Within r2SCAN+rVV10 with HSE06 band edges, a beryllium substitutional on bismuth in BiSbTe₃ (P2/m, no. 10) (ordered structure, atoms exchanged with the bulk elements) (remark: an unsure finite-size correction; not checked against measurements) is found to have a formation energy with the Fermi level at midgap of 0.42 eV and an equilibrium charge state for a mid-gap Fermi level of -1 e.
Within r2SCAN with HSE06 band edges, a titanium interstitial defect in MgZn₃Se₄ (P-43m, no. 215) (ordered structure, atoms exchanged with the bulk elements) (remark: a lower state may be missing; not checked against measurements) is found to have a formation energy with the Fermi level at midgap of 0.90 eV and an equilibrium charge state for a mid-gap Fermi level of 2 e.